DFT results

r²SCAN gives UNi2Sn (Fm-3m) an unscreened Drude plasma energy of 2.65 eV, a lowest plasmon energy of 15.10 eV, an αs (opaque sample) of 45 %, a visible light transmittance of a 10 nm film of 26 % and an average imaginary part of the interband relative permittivity (800–2500 nm) of 44. r²SCAN predicts that LaCo3Sn2 (P63/mmc) has an unscreened Drude plasma energy of 2.70 eV, a lowest of the three principal unscreened plasma energies of 1.96 eV, a lowest plasmon energy of 13.74 eV, a plasmonic quality factor −ε1/ε2 at 633 nm of 0.11, an αs (opaque sample) of 44 % and a visible light transmittance of a 10 nm film of 32 %.